reaction Ru(EtCp)2* + H* → Ru(EtCp)* + EtCpH* on Ru(0001) precovered with 5.0 H per nm², 1.59 nm² cell, EtCpH: 1-ethylcyclopentadiene
functional: optB88-vdW//rev-vdW-DF2
remark: the same calculation in rev-vdW-DF2 missed its lab check on clean surfaces' barriers; the search may have missed a lower arrangement of the layer; only an estimate, as no saddle converged
ΔE‡ from the separately adsorbed reactants: 1.94 eV

reaction HF* + O* → OH* + F* on Mo(111)
functional: r²SCAN+rVV10//rev-vdW-DF2
remark: the same calculation in rev-vdW-DF2 missed its lab check
ΔE‡ from the separately adsorbed reactants: 0.22 eV

dehydrogenation of CH₃OH* to CH₃O* by adsorbed N,N'-dimethylacetamidinate to form the adsorbed amidine on Rh(111), HMe-amd: N,N'-dimethylacetamidine, Me-amd: N,N'-dimethylacetamidinate
functional: rev-vdW-DF2
remark: this method missed its lab check
ΔE‡ from the separately adsorbed reactants: 0.12 eV